Simulation summary

At the rev-vdW-DF2 level, IrCl3 adsorbed on Si-terminated IrSi(011) (axes b < a < c) (remark: this method missed its lab check on binding energies; a bond is so stretched that an adsorbate may be little more than its pieces; some starts fell apart, so it may be short-lived) shows a ΔG of adsorption at 200 °C and a pressure of 10 Pa, harmonic adsorbate model of -3.32 eV, a ΔG of adsorption at 300 °C and a pressure of 10 Pa, harmonic adsorbate model of -3.03 eV and a ΔG of adsorption at 400 °C and a pressure of 10 Pa, harmonic adsorbate model of -2.75 eV.

At the RPBE//rev-vdW-DF2 level, Ni(tmeda)Cl2 adsorbed on Ni/Si-terminated NiSi(010) (axes b < a < c) (tmeda: tetramethylethylenediamine) (remark: the same calculation in rev-vdW-DF2 missed its lab check on binding energies; may be bound too weakly, as this method favours another spin; some starts fell apart, so it may be short-lived) shows a ΔG of adsorption at 200 °C and a pressure of 10 Pa, harmonic adsorbate model of 0.28 eV, a ΔG of adsorption at 300 °C and a pressure of 10 Pa, harmonic adsorbate model of 0.56 eV and a ΔG of adsorption at 400 °C and a pressure of 10 Pa, harmonic adsorbate model of 0.84 eV.

At the optB88-vdW//rev-vdW-DF2 level, ScCp3 adsorbed on Al/Sc-terminated Al3Sc(111) (remark: the same calculation in rev-vdW-DF2 missed its lab check on binding energies) shows a ΔG of adsorption at 200 °C and a pressure of 10 Pa, harmonic adsorbate model of -0.15 eV, a ΔG of adsorption at 300 °C and a pressure of 10 Pa, harmonic adsorbate model of 0.13 eV and a ΔG of adsorption at 400 °C and a pressure of 10 Pa, harmonic adsorbate model of 0.40 eV.

According to r2SCAN+rVV10//rev-vdW-DF2, SiCl3CH3 adsorbed on Cu(111) (remark: the same calculation in rev-vdW-DF2 missed its lab check on binding energies) has a ΔG of adsorption at 200 °C and a pressure of 10 Pa, harmonic adsorbate model of 0.66 eV, a ΔG of adsorption at 300 °C and a pressure of 10 Pa, harmonic adsorbate model of 0.89 eV and a ΔG of adsorption at 400 °C and a pressure of 10 Pa, harmonic adsorbate model of 1.13 eV.

According to rev-vdW-DF2, SiH2Cl2 adsorbed on Si-terminated MnP-type RhSi(011) (axes b < a < c) (remark: this method missed its lab check on binding energies; some starts fell apart, so it may be short-lived) has a ΔG of adsorption at 200 °C and a pressure of 10 Pa, harmonic adsorbate model of 0.68 eV, a ΔG of adsorption at 300 °C and a pressure of 10 Pa, harmonic adsorbate model of 0.91 eV and a ΔG of adsorption at 400 °C and a pressure of 10 Pa, harmonic adsorbate model of 1.14 eV.

According to rev-vdW-DF2, the CH3C(CH2)OH adsorbate on Rh(211) (remark: this method missed its lab check on binding energies) has a ΔG of adsorption at 200 °C and a pressure of 10 Pa, harmonic adsorbate model of -0.47 eV, a ΔG of adsorption at 300 °C and a pressure of 10 Pa, harmonic adsorbate model of -0.21 eV and a ΔG of adsorption at 400 °C and a pressure of 10 Pa, harmonic adsorbate model of 0.06 eV.

At the optB88-vdW//rev-vdW-DF2 level, Si(CH3)3(N(C(CH3)(NCH(CH3)2))(CH(CH3)2)) adsorbed on Co(0001) (remark: the same calculation in rev-vdW-DF2 missed its lab check on binding energies) shows a ΔG of adsorption at 200 °C and a pressure of 10 Pa, harmonic adsorbate model of 0.19 eV, a ΔG of adsorption at 300 °C and a pressure of 10 Pa, harmonic adsorbate model of 0.48 eV and a ΔG of adsorption at 400 °C and a pressure of 10 Pa, harmonic adsorbate model of 0.77 eV.

At the rev-vdW-DF2 level, Al(CH3CH(CH2)CH3)2(N(CH3)2) adsorbed on Al-terminated Al3Ta(110) (remark: this method missed its lab check on binding energies) shows a ΔG of adsorption at 200 °C and a pressure of 10 Pa, harmonic adsorbate model of -0.53 eV, a ΔG of adsorption at 300 °C and a pressure of 10 Pa, harmonic adsorbate model of -0.20 eV and a ΔG of adsorption at 400 °C and a pressure of 10 Pa, harmonic adsorbate model of 0.12 eV.

At the r2SCAN+rVV10//rev-vdW-DF2 level, CH3CH(CH3)CH3 on the mixed aluminum/nickel-terminated NiAl (110) surface (remark: the same calculation in rev-vdW-DF2 missed its lab check on binding energies) shows a ΔG of adsorption at 200 °C and a pressure of 10 Pa, harmonic adsorbate model of 0.70 eV, a ΔG of adsorption at 300 °C and a pressure of 10 Pa, harmonic adsorbate model of 0.92 eV and a ΔG of adsorption at 400 °C and a pressure of 10 Pa, harmonic adsorbate model of 1.13 eV.

At the r2SCAN+rVV10//rev-vdW-DF2 level, AlCpCl2 adsorbed on Al/Co-terminated CoAl(110) (remark: the same calculation in rev-vdW-DF2 missed its lab check on binding energies; the slab's lower magnetic state isn't used) shows a ΔG of adsorption at 200 °C and a pressure of 10 Pa, harmonic adsorbate model of -2.19 eV, a ΔG of adsorption at 300 °C and a pressure of 10 Pa, harmonic adsorbate model of -1.88 eV and a ΔG of adsorption at 400 °C and a pressure of 10 Pa, harmonic adsorbate model of -1.58 eV.

At the rev-vdW-DF2 level, adsorbed SiHBr3 on the Mo–Si-terminated t-MoSi2(110) surface (t = tetragonal) (remark: this method missed its lab check on binding energies) shows a ΔG of adsorption at 200 °C and a pressure of 10 Pa, harmonic adsorbate model of -1.10 eV, a ΔG of adsorption at 300 °C and a pressure of 10 Pa, harmonic adsorbate model of -0.84 eV and a ΔG of adsorption at 400 °C and a pressure of 10 Pa, harmonic adsorbate model of -0.58 eV.

At the rev-vdW-DF2 level, cyclo[CH(SiH3)CHCHCHCH]* on Co/Si-terminated CoSi2(110) (remark: this method missed its lab check on binding energies) shows a ΔG of adsorption at 200 °C and a pressure of 10 Pa, harmonic adsorbate model of 0.01 eV, a ΔG of adsorption at 300 °C and a pressure of 10 Pa, harmonic adsorbate model of 0.31 eV and a ΔG of adsorption at 400 °C and a pressure of 10 Pa, harmonic adsorbate model of 0.60 eV.

According to rev-vdW-DF2, SiF2 adsorbed on Mo(111) (remark: this method missed its lab check on binding energies) has a ΔG of adsorption at 200 °C and a pressure of 10 Pa, harmonic adsorbate model of -1.70 eV, a ΔG of adsorption at 300 °C and a pressure of 10 Pa, harmonic adsorbate model of -1.44 eV and a ΔG of adsorption at 400 °C and a pressure of 10 Pa, harmonic adsorbate model of -1.18 eV.

At the optB88-vdW//rev-vdW-DF2 level, CH3OH adsorbed on the Si-terminated Mo5Si3(110) surface (remark: the same calculation in rev-vdW-DF2 missed its lab check on binding energies) shows a ΔG of adsorption at 200 °C and a pressure of 10 Pa, harmonic adsorbate model of 0.58 eV, a ΔG of adsorption at 300 °C and a pressure of 10 Pa, harmonic adsorbate model of 0.83 eV and a ΔG of adsorption at 400 °C and a pressure of 10 Pa, harmonic adsorbate model of 1.07 eV.

According to optB88-vdW//rev-vdW-DF2, Al(iPr-amd)I2 adsorbed on Al-terminated θ-CuAl2(001) (iPr-amd: N,N'-diisopropylacetamidinate) (remark: the same calculation in rev-vdW-DF2 missed its lab check on binding energies; some starts fell apart, so it may be short-lived) has a ΔG of adsorption at 200 °C and a pressure of 10 Pa, harmonic adsorbate model of 0.25 eV, a ΔG of adsorption at 300 °C and a pressure of 10 Pa, harmonic adsorbate model of 0.62 eV and a ΔG of adsorption at 400 °C and a pressure of 10 Pa, harmonic adsorbate model of 0.97 eV.

At the optB88-vdW//rev-vdW-DF2 level, SiF2 adsorbed on the Si-terminated NbSi2(10-12) surface (remark: the same calculation in rev-vdW-DF2 missed its lab check on binding energies) shows a ΔG of adsorption at 200 °C and a pressure of 10 Pa, harmonic adsorbate model of -0.51 eV, a ΔG of adsorption at 300 °C and a pressure of 10 Pa, harmonic adsorbate model of -0.26 eV and a ΔG of adsorption at 400 °C and a pressure of 10 Pa, harmonic adsorbate model of -0.02 eV.